crystal, space group, system, functional, D(E) averaged from about 0.2 eV below to about 0.2 eV above EF [states/eV per atom]
SrAu2, Fd-3m, on the lattice of SrPd2, HSE06 hybrid DFT, 0.538